CaAgZn4 in F-43m, neutral vacancy on the zinc sublattice, 24-atom cell, from the pure elements; DFT (LDA) (remark: doubtful: it includes the strain energy of another functional's geometry); ΔE_f 0.41 eV